DFT results

Calculations on one Br atom on free-standing graphene with a single C vacancy whose 3 rim atoms are replaced by N with transition-state theory on rev-vdW-DF2 on r2SCAN+rVV10 geometries (remark: not checked against measurements; bonds of the sheet break open; the atom probably desorbs more easily than it passes; rough, by a factor of ten or more; no tunnelling) yield a log10 of the rate of crossing the barrier through the sheet in s⁻¹ (from where it lands, 25 °C) of -91.1 and a log10 of the rate of crossing the barrier through the sheet in s⁻¹ (from where it lands, 400 °C) of -34.0.

Calculations on interstitial H in amorphous Ga-Zn oxide (Ga:Zn = 1:5) (150-atom sample no. 7, Fermi level at the conduction band minimum, against ½H2) with HSE06 (relaxed in HSE06) (remark: a learned potential made the glass; the activation energy is too high, to judge by measurements) yield a lowest formation energy plus long-range migration barrier (charge +1) of 0.39 eV.

With r2SCAN meta-GGA, we obtain for a Zn atom (bonded to 4 O; 2.32 Å from the defect) at two interstitial H from a split H2 (charge 0; as one H on metal and a hydroxyl; the metals nearest to either H are Zn at 1.7 Å, Zn at 1.7 Å, Zn at 2.3 Å, Ga at 2.4 Å and Ga at 2.6 Å) in InGaZnO₄ in a low-density amorphous state at 5.53 g/cm³ (remark: such values missed their lab check; a learned potential made the glass) a quadrupole coupling C_Q of ⁶⁷Zn of -28.9 MHz and a field-gradient asymmetry η of 0.36.

With PBEsol ΔSCF on r2SCAN+rVV10 geometries, we obtain for a Cl atom (bonded to Mo, and to Ti of the surface; one of 3 alike) of intact adsorbed MoOCl4 on clean C54 TiSi₂(001) surface (coverage 0.64 per nm²) (remark: not checked against measurements; the thin slab distorts; the surface is metastable, as it has a lower form; partly dissociated, with a bond stretched by over 18%; at best metastable, as a reacted form is lower) a core-level Cl 2p3/2 binding-energy shift (relative to Cl bonded to Mo in gaseous MoOCl4, after adding the adsorbate-free surface's work function) of -3.35 eV.

Calculations on PH₃ adsorbed on hydroxylated α-Al₂O₃(11̄02), with 4.1 terminal OH and 4.1 bridging OH per nm² (coverage 0.82 per nm², intact) with RPBE-D3//r2SCAN+rVV10 (remark: not checked against measurements) yield an adsorption energy (negative if bound) of -0.83 eV.

With harmonic transition-state theory on rev-vdW-DF2, we obtain for the reaction Mo(CO)6* → Mo(CO)5* + CO* on Si-terminated tetragonal MoSi2(112) precovered with 4.8 I per nm² (1.65 nm² cell) (remark: this method missed its lab check on clean surfaces' barriers; may be too fast, as any rise to the separated fragments isn't counted) a log10 of the forward rate constant in s⁻¹ (200 °C) of -1.6, a log10 of the forward rate constant in s⁻¹ (300 °C) of 0.8, a log10 of the forward rate constant in s⁻¹ (400 °C) of 2.5 and a log10 of the reaction probability per collision from the gas (300 °C, if the layer doesn't block it) of -13.1.

Calculations on Cr diffusing interstitially in zinc blende ZnS (path: the lowest for long-range travel, charge +1) with HSE06 hybrid DFT (remark: not checked against measurements) yield a migration barrier of 0.53 eV, a migration volume (positive if pressure raises the barrier) of 4.0 Å³, a slope of the migration barrier with tensile biaxial strain in the (001) plane of -15 meV/%, a slope of the migration barrier with tensile strain under uniaxial stress along [110] (minimum over orientations) of -21 meV/% and a slope of the migration barrier with tensile strain under uniaxial stress along [110] (maximum over orientations) of 5 meV/%.

Calculations on an ordered monolayer of the carboxylic acid C11H5F17O2 (R-COOH → RCOO* + ½ H2, R = 1H,1H,2H,2H-perfluorodecyl) on bare Ti(0001) surface (3.37 molecules per nm², 1 per cell) with optB88-vdW on rev-vdW-DF2 geometries (remark: this kind of calculation missed its lab check; r2SCAN+rVV10's magnetism here may be an artefact; such changes were mostly too negative; noisy by about 0.05 eV; a carboxylate has bent over, and binds through its carbon too; without spin, though the layer may be magnetic) yield a change in work function on coating of 0.37 eV.